DFT results

| Compound | Symmetry | Theory | Bulk elastic modulus [GPa] |
|---|---|---|---|
| InB4Sb5 | Imm2 | PET-OMAD-S (machine-learned potential) | 84 |